First-principles data

## BiInS2 in C2/m, No. 12
r²SCAN+rVV10 results
Fermi-level DOS including spin-orbit effects: 0.06 per eV per atom

## τ7-Fe2Al3Si3, zirconium dissolved at low concentration
r²SCAN results
remark: it replaces Al; with a chemical potential of -0.04 eV for the replaced atom
impurity solution energy relative to its pure element: -0.70 eV

## MnMoTeO6 (013) in P21212, No. 18, terminated by a half layer of O, with a half layer of Te, O (out of MnO2), a half layer of O, Mo, a half layer of O, a half layer of O, a half layer of O, MnO (out of MnO2), a half layer of Te, MnO2, a half layer of O and Mo beneath, from the bulk band edges
HSE results
ionization energy: 6.71 eV

## Ti2Pd2AlSb in I-42d, No. 122, substitutional carbon on the antimony site (C_Sb)
r²SCAN with HSE06 band edges results
unpaired-spin count for q = 0: 1
unpaired-spin count for q = -1: 0.00

## CuCdGaS3 in Cm, Cu on Cd's site
r²SCAN with HSE06 band edges results
unpaired-spin count for q = 0: 1
unpaired-spin count for q = -1: 0.00

## BaS3 (barium trisulfide) in P-421m, No. 113, vacancy on the barium sublattice (V_Ba), in the growth limit that most favours this defect
r²SCAN+rVV10 with HSE06 band edges results
remark: further charges may be stable
formation energy (charge 0, Fermi level at VBM): 2.09 eV
formation energy (charge -2, Fermi level at VBM): 3.18 eV

## La5Ni2Al3 (100) in Cmcm, No. 63, La-terminated, with Al beneath
r²SCAN results
isotropic part of the surface stress tensor (positive for tension): 0.6 N/m

## stannite Cu2HgSiTe4 in I-42m, La on Hg's site, in the growth that favours it most
r²SCAN+rVV10 with HSE06 band edges results
formation energy (charge +1, Fermi level at VBM): 1.49 eV
formation energy (charge 0, Fermi level at VBM): 2.32 eV
formation energy (charge -1, Fermi level at VBM): 3.65 eV